Calculated properties

Within r²SCAN, Hf3Ni7 (P-1, no. 2) is found to have a shear modulus of 56 GPa and a Young's modulus E of 153 GPa.